First-principles data

| compound | symmetry | theory | bulk modulus [GPa] |
|---|---|---|---|
| As$_4$CrMo | Cm, No. 8 | r2SCAN | 109 |
| C$_2$Dy$_2$Re | Pnma, No. 62 | r2SCAN | 132 |
| SrCaBiF2 | I4mm | r2SCAN | 51 |
| Y6CTe3S2 | C2/m | r2SCAN | 80 |
| Ti2FeIrSb2 | R3m, no. 160 | r2SCAN | 131 |
| AgCr2Se4 | Fd-3m | r2SCAN | 72 |
| MgMoSn$_4$ | I4/mcm, No. 140 | r2SCAN | 73 |
| WFe4Ni | F-43m | r2SCAN | 154 |
| CaNi5 | P6/mmm | r2SCAN | 139 |
| zinc phosphorus trisulfide | P-1, No. 2 | r²SCAN+rVV10 | 27 |
| CuFe$_4$Hf | F-43m, No. 216 | r2SCAN | 153 |
| KNbS$_2$ | P6$_3$/mmc, No. 194 | r2SCAN | 78 |